Simulation summary

* Ta4Nb2Si3 [I4/mcm]: GGA-PBE cell volume per atom 16.3 Å³/atom